At the PET-MAD-S 1.6 (machine-learned potential) level, Ga4Ca3Si2 in C2/m shows a bulk modulus of 59 GPa. According to DFT (PBEsol), ScB6As7 in R3 (in the AlB6As7 lattice) has a bulk modulus of 128 GPa. At the hybrid DFT (HSE06) level, Ga6NiSr in P4/mmm shows a bulk modulus of 70 GPa. According to DFT (r2SCAN), Mg2Ge2P3As in C2 has a bulk modulus of 68 GPa. At the MACE-MPA-0 (machine-learned potential) level, Sr3Sc4O9 in R3 shows a bulk modulus of 124 GPa. At the PET-OMat-S (machine-learned potential) level, SnZr5Si2 in I4/mcm shows a bulk modulus of 108 GPa. According to EAM (force field), CoFe7 in R-3m has a bulk modulus of 175 GPa. According to SevenNet-l3i5 (machine-learned potential), Al5N3O3 in Pmm2 has a bulk modulus of 130 GPa. According to MACE-MPA-0 (machine-learned potential), Ag3Pt4Ni in P3m1 has a bulk modulus of 152 GPa. According to DFT (r2SCAN), Zn3La4 in R-3 has a bulk modulus of 43 GPa. According to rVV10, Pb2GeCl6 in R-3m has a bulk modulus of 21 GPa. At the SevenNet-l3i5 (machine-learned potential) level, Ti6CSe2 in C2/m shows a bulk modulus of 141 GPa.